## triclinic Ag2GaBSSe3 (P1), +2% biaxial strain in the (001) plane
HSE results
calculated band gap: 2.14 eV